crystal; theory; distance between the newly bonded B and I atoms in the first product [Å]; B–I Mayer bond order in the first product (new bond); Hirshfeld atomic charge of boron in product 1 [e]; H-Cl distance (new bond, second product) [Å]; Mayer bond order between the newly bonded H and Cl atoms in the second product
the gas-phase protolysis BCl2I + HI → BClI2 + HCl; ωB97X-D3(BJ); 2.10; 1.33; 0.06; 1.28; 0.99